Calculated properties

| Compound | Space group | Case | Method | Remark | Summed spin population Σρ(Al) [electrons] | Summed spin population Σρ(N) [electrons] | Summed spin population Σρ(Sr) [electrons] |
|---|---|---|---|---|---|---|---|
| wurtzite aluminum nitride | P63mc | Sr on the Al site (Sr(Al)), +2 charge state, S = 3/2, symmetry close to Cs | hybrid DFT (HSE06) | the ground state is unsure | -0.01 | 2.86 | 0.15 |